First-principles data

Compound	Functional	Remark	Harmonic free energy of adsorption at 10 Pa (200 °C) [eV]	Harmonic free energy of adsorption at 10 Pa (300 °C) [eV]	Harmonic free energy of adsorption at 10 Pa (400 °C) [eV]
adsorbed CH4 on θ-CuAl2(101) with mixed Al/Cu termination	r2SCAN+rVV10//rev-vdW-DF2	the same calculation in rev-vdW-DF2 missed its lab check on binding energies	0.65	0.80	0.94
CH3CHNCH3 on Al-terminated Ni2Al3(10-11)	r2SCAN+rVV10//rev-vdW-DF2	the same calculation in rev-vdW-DF2 missed its lab check on binding energies	-1.03	-0.74	-0.46